AMSET without the carriers' screening of phonons (r2SCAN's bands fitted to HSE06's, with spin-orbit coupling) predicts that Sr2Mg2Sb3 in C2/m has a Fröhlich scattering fraction for electrons in the impurity-free crystal at 300 K of 95 %, a ratio of the maximum n-type power factor along the best axis to the worst-axis power factor at the same carrier concentration (AMSET, 300 K) of 7.9, a maximum n-type power factor along the best axis at 300 K (AMSET) of 9.6 μW/(cm K²), an electrical conductivity σ calculated with AMSET for 10¹⁹ cm⁻³ electron doping at 300 K of 61 S/cm and a μ_e (n = 10¹⁹ cm⁻³, 300 K, AMSET) of 38 cm² V⁻¹ s⁻¹. AMSET without the carriers' screening of phonons (r2SCAN's bands fitted to HSE06's, with spin-orbit coupling) gives tetragonal ordered InSb0.5P0.5 in #122 a Fröhlich scattering fraction for electrons in the impurity-free crystal at 300 K of 95 %, a ratio of the maximum n-type power factor along the best axis to the worst-axis power factor at the same carrier concentration (AMSET, 300 K) of 1.0, a maximum n-type power factor along the best axis at 300 K (AMSET) of 8.3 μW/(cm K²), an electrical conductivity σ calculated with AMSET for 10¹⁹ cm⁻³ electron doping at 300 K of 2080 S/cm and a μ_e (n = 10¹⁹ cm⁻³, 300 K, AMSET) of 1298 cm² V⁻¹ s⁻¹.